Computed values

| Compound | System | Functional | Remark | Nuclear quadrupole interaction constant C_Q(¹¹⁵In) [MHz] | Electric field gradient asymmetry parameter |
|---|---|---|---|---|---|
| amorphous form of InGaZnO4 | In atom (with a share of the trapped electrons; neighbours O at 2.04, 2.19 and 2.22 Å; nearest metal Ga at 2.63 Å; 2.53 Å from the defect) at an O vacancy holding one H (charge -1; as H on metal; the missing O was bonded to 1 In and 3 Ga; nearest metals Ga at 2.0 Å, Ga at 2.2 Å, Ga at 2.5 Å, In at 2.5 Å and In at 2.9 Å) | LAK on r²SCAN geometries | such values missed their lab check, which had only other elements; a learned potential made the glass; metals trap two of the electrons, and in HSE06 such forms are almost never as stable as charge +1 | -349 | 0.47 |